First-principles data

a freestanding (110)-oriented monoclinic ZrO₂ (P21/c) thin film with a thickness of 8 cation layers (with 4 H2O taken up on each face per 39 Å² cell) was studied in r2SCAN+rVV10 (remark: not checked against measurements), where its energy relative to the bulk monoclinic (P21/c) phase and free H2O at 0 K equals -191.6 meV per cation.
Within one-shot HSE06 on r2SCAN+rVV10 orbitals and geometries, a freestanding (1̄01)-oriented monoclinic Hf₀.₅Zr₀.₅O₂ (P21/c) thin film with a thickness of 8 cation layers (Hf and Zr in alternate planes, with 2 H2O taken up on each face per 35 Å² cell) (remark: not checked against measurements) is found to have an energy relative to the bulk monoclinic (P21/c) phase and free H2O at 0 K of 34.4 meV per cation.
Within LDA on r2SCAN+rVV10 geometries, a freestanding HfO₂ membrane with (110) faces and 6 cation layers, derived from the tetragonal P42/nmc polymorph (indexed on a 3.6 × 3.6 × 5.2 Å cell, with 4 H2O taken up on each face per 26 Å² cell) (remark: not checked against measurements) is found to have an energy relative to the bulk monoclinic (P21/c) phase and free H2O at 0 K of -406.2 meV per cation and an energy of the crystal that it was cut from relative to the bulk monoclinic (P21/c) phase of 114.6 meV per cation.